Calculated properties

Q: What does r2SCAN give for substitutional Y on the Ta site in amorphous Ru37Ta37N26 (sample mean, one value per site) (remark: not checked against measurements; a learned potential made the glass; only 2 sites gave a value; sites were chosen for an easy hop of the host's atom)?
A: The jump barrier into an adjacent tantalum vacancy is 0.43 eV.